YSnI₅ in C2/m, monoclinic
functional: HSE06
calculated band gap E_g: 3.33 eV

CuCo₅Au₆O₁₂ in P3̄1m, trigonal
functional: r²SCAN+U
B_0: 204 GPa